DFT results

When rhombohedral Y4Pd2Zn (#166) is calculated with r²SCAN, the bulk elastic modulus is 70 GPa.